Computed values

CH₂* on Co(0001) by RPBE//rev-vdW-DF2 (remark: the same calculation in rev-vdW-DF2 missed its lab check) -> formation energy (reference species: CH₄(g), H₂(g)) 1.42 eV